Computed values

DFT (r2SCAN) gives Mo₃V₂N₆ [P6₃/mcm] a theoretical density of 7.11 g/cm3, a decomposition energy ΔEd (compound minus competing phases) of -2 meV per atom and an atomization energy per atom of 5.85 eV atom⁻¹.